Task: estimate the PBEsol (partly with r2SCAN force constants) + T-matrix and Boltzmann transport result for B_P in InP (neutral, 2 unpaired electrons, 1e20 defects/cm³) (remark: the same calculation in r2SCAN missed its lab check; leaves out scattering by the defect's spin or reorientation; rough, as its electronic state depends on the k-points; sensitive to a small gap between the defect's levels).
Answer: mean phonon-defect scattering rate at 0.5 THz (mass perturbation only) 0.0018 ns⁻¹, mean phonon-defect scattering rate at 1 THz (mass perturbation only) 0.037 ns⁻¹, mean phonon-defect scattering rate at 1.5 THz (mass perturbation only) 0.36 ns⁻¹, mean phonon-defect scattering rate at 2 THz (mass perturbation only) 1.5 ns⁻¹ and mean phonon-defect scattering rate at 3 THz (mass perturbation only) 0.22 ns⁻¹

Q: What does harmonic transition-state theory on rev-vdW-DF2 give for the reaction Al(CH3)* → Al* + CH3* on Al/Cu-terminated η2-CuAl(001) (axes b < c < a) (remark: this method missed its lab check on barriers)?
A: The log₁₀ of the forward rate constant kf (s⁻¹) at 200 °C is 7.7, the log₁₀ of the forward rate constant kf (s⁻¹) at 300 °C is 8.5, the log₁₀ of the forward rate constant kf (s⁻¹) at 400 °C is 9.0 and the log10 kb (s⁻¹ per site, unit coverages) at 300 °C is 7.8.

Task: estimate the DD-RSH-CAM result for K_Sc in cubic Sc₂O₃ (on the 8a site with 6 O neighbours at a mean 2.12 Å) (remark: a charge may not be stable; the host's gap may be too wide).
Answer: charge-state transition level (1−/2−) referenced to the VBM 2.18 eV and charge-state transition level (1−/2−) under the CBM 5.10 eV

Task: estimate the HSE06 result for the (C_O–Naᵢ) defect complex in quartz (SiO₂) (P3₂21, no. 154) (charge 0, spin 1/2, about C1 symmetry, nucleus: O with 2 Si at 1.61 to 1.62 Å, 2.79 Å from the atom with the most spin).
Answer: spin-up minus spin-down p occupation in the atom's PAW sphere 0.022 electrons